DFT results

Compound  Space group  Theory  Spontaneous weak-ferromagnetic magnetisation μ_0M [mT]
orthorhombic YMoO3  Pnma  r2SCAN+U  19.7